Calculated properties

With HSE06, we obtain for HgSnSrO$_2$Cl$_2$ [Cm] a calculated direct gap E$_g$,dir of 3.562 eV.